Simulation summary

| Crystal | Case | Theory | Remark | Result |
|---|---|---|---|---|
| 180° (010) wall between ferroelectric domains of Pca21 orthorhombic HfO2 | no reversal of the tetragonal pattern, polar layers displaced by half a cell, a strained 0% and b strained +1.5% in the plane normal to the polar axis | HSE06 on r2SCAN+rVV10 geometries | not checked against measurements | σDW 321.5 mJ/m²; Eb for whole-wall migration by one step, oxygen staying within its cation tetrahedron 20.8 mJ/m² |
| 180° (010) wall between ferroelectric domains of Pca21 orthorhombic Hf0.5Zr0.5O2 | with the tetragonal pattern reversed and the polar layers shifted by half a cell, cations ordered in planes that alternate along c, at +1% biaxial strain across the polar axis | HSE06 on r2SCAN+rVV10 geometries | not checked against measurements; the cell's two walls differ | σDW 328.2 mJ/m²; Eb for whole-wall migration by one step, oxygen staying within its cation tetrahedron 217.4 mJ/m² |
| 180° (100) wall between ferroelectric domains of Pca21 orthorhombic ZrO2 | tetragonal pattern retained, polar layers in registry, -1% biaxial strain perpendicular to the polar axis | PBEsol | not checked against measurements | σDW 203.9 mJ/m²; Eb for whole-wall migration by one step, oxygen staying within its cation tetrahedron 66.6 mJ/m²; polarisation jump ΔP across the wall, oxygen not leaving its cation tetrahedron 115.4 μC/cm2 |
| the 180° domain wall on (21-30) in wurtzite GaN | an IDB* with a kink every 2½ cells, whose step moves those kinks, at +1% biaxial strain across the polar axis | r2SCAN+rVV10 | not checked against measurements | σDW 366.7 mJ/m²; Peierls energy barrier for one-step translation of the whole domain wall 193.8 mJ/m²; zero-barrier field for rigid domain-wall motion at 0 K 24 MV/cm; ΔP across the domain wall 260.7 μC/cm2 |
| 180° ferroelectric domain wall on (110) in tetragonal BaTiO3 | at -3% biaxial strain perpendicular to the polar axis | HSE06 on r2SCAN+rVV10 geometries | not checked against measurements | σDW 41.8 mJ/m² |
| 180° ferroelectric domain wall lying in the (11-20) plane of wurtzite Al0.958B0.042N | armchair IDB, one random alloy configuration, 240 sites | r2SCAN+rVV10 | not checked against measurements | σDW 310 mJ/m²; mean domain-wall motion barrier (rigid planar wall, one step) 285 mJ/m² |
| 180° ferroelectric domain wall lying in the (10-10) plane of wurtzite Al0.926Mg0.037Hf0.037N | IDB* zigzag inversion boundary, a single random decoration of 216 lattice sites | HSE06 on r2SCAN+rVV10 geometries | not checked against measurements | σDW 222 mJ/m²; mean domain-wall motion barrier (rigid planar wall, one step) 476 mJ/m² |
| 180° ferroelectric domain wall lying in the (21-30) plane of wurtzite LiI | IDB*-type boundary kinked every 2½ cells, advancing by displacement of its kinks | PBEsol | not checked against measurements | σDW 26.2 mJ/m²; Peierls energy barrier for one-step translation of the whole domain wall 19.8 mJ/m²; ΔP across the domain wall 44.6 μC/cm2 |
| 180° ferroelectric domain wall lying in the (11-20) plane of wurtzite InN | armchair IDB, -2% biaxial strain in the c-plane | HSE06 on r2SCAN+rVV10 geometries | not checked against measurements | σDW 262.2 mJ/m²; Peierls energy barrier for one-step translation of the whole domain wall 260.4 mJ/m² |
| 180° (010) wall between ferroelectric domains of Pca21 orthorhombic Hf0.982Si0.018O2 | tetragonal distortion of opposite sign in the two domains, polar layers at the same height, Pbca locally, 1 random configuration, cell size 168 sites | LDA on r2SCAN+rVV10 geometries | not checked against measurements | σDW -41 mJ/m²; mean barrier for the wall to move one step, held flat (with oxygen staying in its cation tetrahedron) 512 mJ/m² |
| 180° ferroelectric domain wall lying in the (21-30) plane of wurtzite CuBr | IDB* wall with one kink per 2.5 unit cells, moving by kink propagation, +3% biaxial strain in the basal plane | LDA on r2SCAN+rVV10 geometries | not checked against measurements | σDW 25.9 mJ/m²; Peierls energy barrier for one-step translation of the whole domain wall 39.6 mJ/m² |
| 180° ferroelectric domain wall lying in the (10-10) plane of wurtzite ZnO | m-plane IDB*, -2% basal-plane biaxial strain | HSE06 on r2SCAN+rVV10 geometries | not checked against measurements | σDW 160.5 mJ/m²; Peierls energy barrier for one-step translation of the whole domain wall 297.4 mJ/m² |
| the 180° domain wall on (10-10) in wurtzite Al0.250In0.750N | the zigzag inversion boundary IDB*, one random arrangement of 216 sites | LDA on r2SCAN+rVV10 geometries | not checked against measurements | σDW 240 mJ/m²; mean domain-wall motion barrier (rigid planar wall, one step) 453 mJ/m² |
| 180° ferroelectric domain wall lying in the (10-10) plane of wurtzite AlN | m-plane IDB*, -1% basal-plane biaxial strain | r2SCAN+rVV10 | not checked against measurements | σDW 269.1 mJ/m²; Peierls energy barrier for one-step translation of the whole domain wall 595.9 mJ/m²; zero-barrier field for rigid domain-wall motion at 0 K 30 MV/cm; ΔP across the domain wall 279.4 μC/cm2 |
| the 180° domain wall on (10-10) in wurtzite Al0.926Zn0.037Hf0.037N | the zigzag inversion boundary IDB*, one random arrangement of 216 sites | r2SCAN on r2SCAN+rVV10 geometries | not checked against measurements | σDW 223 mJ/m²; mean domain-wall motion barrier (rigid planar wall, one step) 486 mJ/m² |
| the 180° domain wall on (10-10) in wurtzite AgI | the zigzag inversion boundary IDB* | r2SCAN+rVV10 | not checked against measurements; sensitive to the k-mesh; a lower form on the path isn't counted | σDW -48.5 mJ/m² |